Calculated properties

Formula  Symmetry  Method  Shear modulus [GPa]  Young's modulus [GPa]  Poisson ratio  Density [g/cm³]  Hydrostatic bulk modulus [GPa]  Universal anisotropy index  experiment
zirconium disilicide  Fddd, #70  r²SCAN  101  243  0.20  4.92  131  0.37  ZrSi2 (Cmcm): Young's modulus 263 GPa (293 K), Poisson's ratio 0.22; ZrSi2 (orthorhombic, Cmcm): density 4880 kg/m³, or 4.88 g/cm³
V2CrFe  P4/mmm  r²SCAN  96.6  229  0.19  6.86  122  0.21  -
LaYNi4  F-43m  r²SCAN  40.2  108  0.35  8.17  117  0.21  -
MoCo2Ir  Cmcm  r²SCAN  137  351  0.28  13.4  266  0.17  -
MgGaAlO4  P4122, #91  r²SCAN  115  291  0.26  4.52  205  0.35  -
CaCuIn  P-62m  r²SCAN  28.4  72.8  0.28  5.50  55.6  0.80  -
MnCoRuSb  F-43m, #216  r²SCAN  75.5  200  0.32  9.79  187  1.0  -
Fe13Ge2  P-1, #2  r²SCAN  75.5  196  0.30  8.07  159  1.5  -
TiCo3B2  P6/mmm, #191  r²SCAN  150  378  0.26  7.10  260  0.46  -
In6GaSn  P-1, #2  r²SCAN  9.6  26.7  0.40  7.03  43.0  4.1  -
TaNbMo2  P4/mmm  r²SCAN  79.7  215  0.35  11.6  235  0.68  -
Sc4Ni3Cu  P4/mmm, #123  r²SCAN  48.0  126  0.31  5.47  111  0.05  -
Mn2Ni9Ge  P4/mmm, #123  r²SCAN  95.4  246  0.29  8.83  193  0.95  -
Sr2CuSn3  Fmmm  r²SCAN  29.1  71.7  0.23  5.55  41.7  0.58  -
La3GeSi  Pmmn  r²SCAN  29.7  74.2  0.25  6.03  43.3  1.7  -
Ba2GaAl4Si3  P-4m2, #115  r²SCAN  34.9  87.7  0.26  4.02  60.3  0.76  -